1. [In(CH₄N₂O)(H₂O)₅]³⁺ complex in water, octahedral, singlet, ligand bound by 1 carbonyl O; ligand, in any protonation state: urea: B3LYP-D4/C-PCM with 12 explicit outer waters mean bond length from In to the ligand's carbonyl O 2.145 Å, mean bond length from In to water 2.205 Å, number of hydrogen bonds donated to the outer waters 12, number of hydrogen bonds accepted from the outer waters 3
2. dication [In(C₅HF₆O₂)(H₂O)₄]²⁺ in water, octahedral, singlet, ligand bound by 2 carbonyl O; ligand, in any protonation state: hexafluoroacetylacetonate: B3LYP-D4/C-PCM with 12 explicit outer waters mean bond length from In to the ligand's carbonyl O 2.196 Å, mean bond length from In to water 2.172 Å, number of hydrogen bonds donated to the outer waters 8, number of hydrogen bonds accepted from the outer waters 1